1. ZrGeTe₄ (space group Cmc2₁, No. 36): Boltzmann equation in r²SCAN+rVV10 (remark: relaxed again to a volume 10% larger than its try's) proportion of κL due to wave-like phonon tunnelling at 300 K (Boltzmann equation, r2SCAN) 1.48 %, lattice thermal conductivity anisotropy ratio κ_max/κ_min at 300 K (BTE, r2SCAN) 7.20, lowest directional κL at 300 K (r2SCAN, phonon BTE) 1.03 W/m-K, ⟨Γ/ω⟩ (phonon BTE, r2SCAN, 300 K) 1.36 %, r2SCAN BTE lattice thermal conductivity at 300 K, averaged over x, y and z 3.72 W/m-K
2. HfTeO₅ (space group C2/c, No. 15): r²SCAN+rVV10 bulk elastic modulus 215 GPa
3. Li₃P (space group P6₃/mmc, No. 194): r²SCAN+rVV10 r2SCAN-BTE κl ∥ a at 300 K 3.77 W/m-K, b-axis lattice thermal conductivity at 300 K from the Boltzmann transport equation with r2SCAN 3.77 W/m-K, r2SCAN BTE lattice thermal conductivity along c at 300 K 3.51 W/m-K, phonon mean free path at which the normalized cumulative κL reaches 0.5 (BTE with r2SCAN, T = 300 K) 9.8 nm, isotropic average of the lattice thermal conductivity tensor at 300 K without isotopic disorder (phonon Boltzmann equation, r2SCAN meta-GGA) 3.72 W/m-K, Γ_4ph/Γ_total of heat-carrying phonons at 300 K (r2SCAN, BTE) 10.5 %
4. Ti2Si (space group I4/mcm): r²SCAN, at 300 K with vibrations r2SCAN volume at 300 K including vibrational effects 15.56 Å³ per atom